First-principles data

| crystal | symmetry | case | theory | remark | result |
|---|---|---|---|---|---|
| orthorhombic Co2Hf3Si2Ge | Cmc21, #36 | - | PBEsol | - | mean density of states in a window of roughly ±0.4 eV centred on EF 0.740 states/eV per atom; alloy formation enthalpy from the Cmcm parent compounds Hf3Co2Si3 and Hf3Co2Ge3 15.49 meV/atom |
| BaSr4Zn | P4/mmm | Ga substituting for Zn, 1 in 4 | HSE06 | - | mean density of states in a window of roughly ±0.4 eV centred on EF 0.993 states/eV per atom |
| HfAsP | P4/nmm | Sc substituting for Hf, 1 in 8 | r2SCAN+SOC | - | mean density of states in a window of roughly ±0.4 eV centred on EF 0.312 states/eV per atom |
| monoclinic VZr2HfTe8 | P2/m, #10 | neutral vacancy on the tellurium sublattice (v_Te) (site 2 of 4), calculated in a cell of 24 atoms | rVV10 | - | mean density of states in a window of roughly ±0.4 eV centred on EF 0.587 states/eV per atom; spin polarization near the Fermi level 37.50 %; total magnetic moment per cell 4.131 Bohr magnetons; maximum site-projected spin moment 1.720 Bohr magnetons |
| BaPd6Ge4 | P-6m2 | - | r2SCAN | - | mean density of states in a window of roughly ±0.4 eV centred on EF 0.411 states/eV per atom |
| monoclinic Sc8As4S3 | C2/m, #12 | - | PBEsol | - | mean density of states in a window of roughly ±0.4 eV centred on EF 0.418 states/eV per atom; modulus of rigidity (Hill average) 58.04 GPa; E_Hill 143.3 GPa; VRH Poisson's ratio 0.234 |
| CaYPd4Al2 | P-6m2 | - | TPSS | - | mean density of states in a window of roughly ±0.4 eV centred on EF 0.508 states/eV per atom |
| AuCu3-type Tl3Y | - | neutral vacancy on the yttrium sublattice (V_Y), calculated in a cell of 32 atoms | r2SCAN | - | mean density of states in a window of roughly ±0.4 eV centred on EF 0.525 states/eV per atom |
| hexagonal Pt6FeV2 | P-62m, #189 | neutral vanadium on the platinum site (12-fold site), calculated in a cell of 27 atoms | PBEsol | not the ground state; doubtful | mean density of states in a window of roughly ±0.4 eV centred on EF 0.929 states/eV per atom; spin polarization near the Fermi level -6.09 %; total magnetic moment per cell 6.032 Bohr magnetons; maximum site-projected spin moment 2.808 Bohr magnetons |
| triclinic LiO8 | P-1, #2 | magnesium-for-lithium substitution (Mg_Li), 1-in-4 replacement | HSE06+D3(BJ) | doubtful: a missing or small moment may come from starting with too little spin, or none | mean density of states in a window of roughly ±0.4 eV centred on EF 0.182 states/eV per atom |
| rhombohedral Co9NbTa2 | R-3m, #166 | - | HSE06 | - | mean density of states in a window of roughly ±0.4 eV centred on EF 0.418 states/eV per atom |
| orthorhombic AlPd2Pt | Fmmm, #69 | - | HSE06 | - | mean density of states in a window of roughly ±0.4 eV centred on EF 0.396 states/eV per atom |